{"compound": "monoclinic ZrO2", "space_group": "P21/c", "system": "Al on Zr's site next to C on O's site, charge 0, spin 1/2, on the O site with 3 Zr at a mean 2.09 Å, about C1 symmetry, nucleus: Zr with 7 O at 2.06 to 2.29 Å and 1 C at 2.78 Å, 2.78 Å from the atom with the most spin", "method": "PBEsol on HSE06 geometries", "remark": "this charge is never the stable one; the isotropic part is numerically unsure by about 3 MHz; the isotropic part lacks core polarization", "isotropic ⁹¹Zr hyperfine coupling a [MHz]": 10.0}